Calculated properties

Calculations on C₄H₄N₂S₂ (P2₁/c) with HSE06 hybrid DFT yield a theoretical VBM–CBM gap of 3.3 eV.